DFT (PBEsol) run on Cd2SnNa2Te4 (C2/m, #12) finished: compression modulus = 21 GPa